| Formula | Space group | Case | Method | Volume [Å³/atom] |
|---|---|---|---|---|
| rhombohedral InGa₃AlSb₅ | R3m | biaxial ε∥ = -1%, (0001) plane | PET-OMat-S (machine-learned potential) | 31 |